DFT results

Q: What does QSGW give for Mg1 O3 Sn1 (No. 11) (with the lattice vectors of MgGeO₃)?
A: The computed band gap is 4.96 eV.
Experimentally, Mg1 O3 Sn1 (phase not stated) has an optical gap of 3.38 eV (film, direct allowed, spray-deposited from 1:1 Mg:Sn solution, annealed at 500 C, Tauc plot).

Task: estimate the PBEsol result for Ca1 Ga3 Zn1 (No. 119).
Answer: volume 18.7 Å³/atom

Q: What does r2SCAN give for Ac1 Al1 Li2 S1 Se3 (No. 8)?
A: The mean electron effective mass is 0.74 m_e.

Q: What does vdW-DF give for F6 Pb1 W1 (No. 148)?
A: The computed band gap is 0.00 eV.